| crystal | symmetry | case | method | remark | cell volume per atom [Å³/atom] |
|---|---|---|---|---|---|
| Ba2N2H | No. 15 | - | PBEsol | - | 19.8 |
| Pt3SSe5 | No. 146 | - | HSE06+D3(BJ) | doubtful: it relaxed to a cell whose proportions differ from the given one's by over 8% | 18.8 |
| ScNi4Cu | No. 216 | 6 GPa | PBEsol | - | 11.7 |
| Ir4In4AlB | C2/m | - | MACE-MPA-0 (machine-learned potential) | - | 17.2 |